First-principles data

Within PBEsol, Ge-Ti co-doped m-Hf0.5Zr0.5O2 (P21/c), 3.12 cat% Ge and 3.12 cat% Ti (no applied stress, one SQS realization with cell contents Hf15Zr15GeTiO64) (remark: not checked against measurements) is found to have an energy relative to the polar orthorhombic Pca2_1 phase of -55.8 meV per formula unit.